Simulation summary

[r2SCAN+rVV10] cubic Pr3AlN (space group No. 221): absorption cross section per unit volume of a small sphere in water from 400 to 700 nm = 17 μm²/μm³, absorption cross section per unit volume of a small sphere in water from 700 to 1350 nm = 4.0 μm²/μm³
[DFT (r2SCAN)] tetragonal Rh4AgZnGa2 (space group No. 123): absorption cross section per unit volume of a small sphere in water from 400 to 700 nm = 18 μm²/μm³, absorption cross section per unit volume of a small sphere in water from 700 to 1350 nm = 7.1 μm²/μm³
[DFT (r2SCAN)] rhombohedral Cu6Zn8Ga (space group No. 148): absorption cross section per unit volume of a small sphere in water from 400 to 700 nm = 19 μm²/μm³, absorption cross section per unit volume of a small sphere in water from 700 to 1350 nm = 3.7 μm²/μm³
[DFT (r2SCAN)] orthorhombic Ti3MoPt (space group No. 63): absorption cross section per unit volume of a small sphere in water from 400 to 700 nm = 9.4 μm²/μm³, absorption cross section per unit volume of a small sphere in water from 700 to 1350 nm = 2.9 μm²/μm³
[DFT (r2SCAN)] tetragonal La2Pt4Ge3P (space group No. 115): absorption cross section per unit volume of a small sphere in water from 400 to 700 nm = 18 μm²/μm³, absorption cross section per unit volume of a small sphere in water from 700 to 1350 nm = 7.8 μm²/μm³
[DFT (r2SCAN)] SrRhAl3 (space group P4/nmm): absorption cross section per unit volume of a small sphere in water from 400 to 700 nm = 20 μm²/μm³, absorption cross section per unit volume of a small sphere in water from 700 to 1350 nm = 4.9 μm²/μm³
[r2SCAN+rVV10] orthorhombic K3AgTe4 (space group No. 71): absorption cross section per unit volume of a small sphere in water from 400 to 700 nm = 26 μm²/μm³, absorption cross section per unit volume of a small sphere in water from 700 to 1350 nm = 1.2 μm²/μm³
[DFT (r2SCAN)] orthorhombic Y2Cu2Ga3 (space group No. 63): absorption cross section per unit volume of a small sphere in water from 400 to 700 nm = 18 μm²/μm³, absorption cross section per unit volume of a small sphere in water from 700 to 1350 nm = 7.6 μm²/μm³
[DFT (r2SCAN)] Pd2AuBi (space group P4/mmm): absorption cross section per unit volume of a small sphere in water from 400 to 700 nm = 15 μm²/μm³, absorption cross section per unit volume of a small sphere in water from 700 to 1350 nm = 4.6 μm²/μm³
[DFT (r2SCAN)] tetragonal ordered PtCd0.5Zn0.5 (space group No. 123): absorption cross section per unit volume of a small sphere in water from 400 to 700 nm = 21 μm²/μm³, absorption cross section per unit volume of a small sphere in water from 700 to 1350 nm = 5.9 μm²/μm³
[r2SCAN+rVV10] Sr2IrN (space group P4/mmm): absorption cross section per unit volume of a small sphere in water from 400 to 700 nm = 30 μm²/μm³, absorption cross section per unit volume of a small sphere in water from 700 to 1350 nm = 9.7 μm²/μm³
[DFT (r2SCAN)] Ba2Pd6GaBi (space group C2/m): absorption cross section per unit volume of a small sphere in water from 400 to 700 nm = 20 μm²/μm³, absorption cross section per unit volume of a small sphere in water from 700 to 1350 nm = 6.2 μm²/μm³